First-principles data

- thallium niobium oxide Tl4Nb2O7 in P-3m1: HSE06, on the structure from r2SCAN, of the electrons alone, at long wavelengths HSE06 birefringence 0.098, refractive index n (HSE06) 2.069
- β-As2Mg3: r²SCAN κph,a (300 K, r2SCAN BTE) 1.87 W/mK, b-axis lattice thermal conductivity at 300 K from the Boltzmann transport equation with r2SCAN 1.87 W/mK, lattice contribution to the c-axis thermal conductivity at 300 K from Boltzmann transport theory at the r2SCAN level 2.12 W/mK, phonon mean free path at which the normalized cumulative κL reaches 0.5 (BTE with r2SCAN, T = 300 K) 8.8 nm, average lattice thermal conductivity κL at 300 K without isotope scattering (Boltzmann transport equation, r2SCAN) 1.97 W/mK, τ_4ph⁻¹/τ_tot⁻¹ for heat-carrying modes (r2SCAN-BTE, T = 300 K) 15.3 %
- yttrium titanium nitride Y3TiN4 in Cmmm: r²SCAN shear modulus of elasticity 140 GPa, Young's modulus of elasticity 337 GPa
- (310) Sc5SiTe4 surface in I4/m: r2SCAN+rVV10 γ_surf 0.67 J m⁻²
- yttrium zirconium nitride YZr3N4 in Pm-3m: r2SCAN with the coupling to phonons electronic heat capacity coefficient calculated with r2SCAN, after any correction for spin-orbit interaction 9.08 mJ/(mol K²)
- cobalt platinum oxide CoPt3O6 in Cmmm: r²SCAN volume per atom 11.1 Å3/atom
- SrBAsO5 in P31: HSE06 total magnetic moment per atom 0.00 μ_B/atom
- Y-Au-Zn compound YAuZn4 in P-6m2: anisotropic Eliashberg theory in r2SCAN r2SCAN superconducting critical temperature from the anisotropic Eliashberg equations 2.2 K
- Cu2MnTi3Se8 in R-3m: PBEsol average transport spin polarization P (phonon scattering only) -8 %, highest spin polarisation of the phonon-limited conductivity along any direction 17 %, magnitude of the average transport spin polarization (electron–phonon scattering only) 8 %, e-ph-limited resistivity at 300 K, minimised over current direction 132.85 micro-ohm cm
- CaOSeZn in P63mc: r²SCAN (remark: without LO-TO splitting) ω_max(Γ) 602 cm-1
- copper zinc aluminum sulfide CuZn2AlS4 in I-42m: r2SCAN+rVV10 bulk modulus B 86 GPa
- copper ruthenium oxide Cu3RuO6 in R-3, (12-32) surface plane: r²SCAN γ_surf 0.74 J m⁻²
- As2K2Si in Ibam: r²SCAN volume per atom 29.6 Å3/atom
- barium cadmium oxide Ba3CdO4 in R-3c, (0001) surface plane: r²SCAN IP 3.12 eV
- perovskite O3ScY: Boltzmann equation in the hybrid HSE06 proportion of lattice thermal conductivity due to interband phonon tunnelling at 300 K (Boltzmann transport, HSE06) 19.00 %, HSE06 Boltzmann-transport lattice thermal conductivity anisotropy (highest/lowest direction) at 300 K 1.17, lattice contribution to the thermal conductivity at 300 K, minimized over direction (Boltzmann equation, HSE06 hybrid functional) 3.04 W/mK, average phonon linewidth as a percentage of frequency at 300 K from a BTE calculation at the HSE06 level 3.80 %, Tr(κph)/3 at 300 K at the HSE06 level 3.26 W/mK; vs experiment: O3ScY (cubic sesquioxide, Ia-3): thermal conductivity = 4.1 W/(m K) (single crystal, undoped)
- cesium zirconium tungsten oxide Cs2ZrW3O12 in C2: r2SCAN+rVV10 bulk modulus B 98 GPa
- zirconium iridium silicide ZrIrSi in Pnma: the Boltzmann equation for a metal (on r2SCAN's electron-phonon coupling, with PBEsol's spin-orbit correction) r2SCAN electron mean free path at 300 K, including any spin-orbit correction 1.9 nm, resistivity due to phonon scattering at 300 K, calculated with the r2SCAN functional and any correction for spin-orbit interaction 109.01 micro-ohm cm, 300 K resistivity of 8-nm-wide square nanowires from r2SCAN, corrected for spin-orbit interaction where applicable 98.1 micro-ohm cm, electron Drude lifetime τD at T = 300 K from r2SCAN, with spin–orbit correction if any 6.1 fs, ratio of the largest to the smallest principal resistivity 1.75, e-ph-limited resistivity at 300 K, minimised over current direction 85.27 micro-ohm cm
- zirconium tantalum antimonide ZrTaSb in Pnma, (101) surface plane: r²SCAN electron work function 3.74 eV
- AgCuHgS4Si in Pc, temperature: 300: HSE06 κL along the highest-κL direction (BTE, HSE06, 300 K) 1.08 W/mK, isotropic average of κl at 300 K in the absence of isotopic disorder (HSE06 Boltzmann transport calculation) 0.93 W/mK, τ_4ph⁻¹/τ_tot⁻¹ for heat-carrying phonons at T = 300 K (HSE06, Boltzmann equation) 25.5 %, κ-weighted median phonon MFP (HSE06, BTE, 300 K) 66.3 nm, 300 K lattice thermal conductivity (LTC) along a from the Peierls–Boltzmann equation using HSE06 1.08 W/mK, κL along b at 300 K (BTE, HSE06) 0.81 W/mK
- mercury aluminum telluride HgAl2Te4 in I-4: r²SCAN Debye sound velocity 1.97 km s⁻¹, fastest elastic wave speed in any crystal direction 3.41 km s⁻¹, minimum sound velocity over all directions 1.37 km s⁻¹, characteristic acoustic impedance of the polycrystalline material 17.3 MRayl, Cahill minimum thermal conductivity κ_min at 300 K 0.36 W/mK
- GeSe3Si in C2/m: DD-RSH-CAM with spin-orbit coupling calculated DD-RSH-CAM minimum direct gap minus fundamental gap 0.03 eV
- titanium silicide Ti3Si2 in P4/mbm: r²SCAN electrical resistivity at 300 K 31.1 micro-ohm cm
- S6SiSn2 in C2/c: HSE06 calculated smallest direct band-gap energy Eg,dir 2.93 eV
- O4SiZn2-III in Pnma: AMSET without the carriers' screening of phonons (r2SCAN's bands fitted to HSE06's, with spin-orbit coupling) POP share of the total electron scattering rate at 900 K (pure crystal) 98 %, AMSET n-type PF_best/PF_worst at 900 K and the optimal doping for the best axis 1.1, maximum n-type power factor along the best axis at 900 K (AMSET) 2.4 μW/(cm K²), electrical conductivity at an electron concentration of 10¹⁹ cm⁻³ and 900 K (AMSET) 13 S/cm, AMSET carrier mobility at an n-type doping level of 10¹⁹ cm⁻³ and T = 900 K 8 cm²/(V s)
- B2NiO6Sn in R-3: r2SCAN+U density 5.17 g/cc, E_compound − E_competing phases -30 meV atom⁻¹
- cesium potassium titanium oxide CsKTiO3 in C2/c, (10-1) surface plane: r²SCAN IP 4.48 eV
- barium yttrium copper selenide BaYCuSe3 in Cmcm: HSE06 total magnetic moment per atom 0.00 μ_B/atom
- ruarsite (AsRuS) in P21/c: HSE06+D3 E_form -0.76 eV per atom
- In2AlN3 in Cmc21: r²SCAN conduction-band effective mass 0.17 m₀
- scandium hafnium germanide Sc2Hf3Ge4 in P21/c: r²SCAN hyperbolic window width ΔE 0.00 eV, CIE 1976 a,b chroma 4, perceptual lightness L* 74, color coordinate a* -1, color coordinate b* 4, smallest principal value of ħω_p 2.05 eV
- α-CaO8P2Zn2: HSE06 calculated band gap 5.83 eV
- sillenite Bi12O20P: r²SCAN bulk modulus B 57 GPa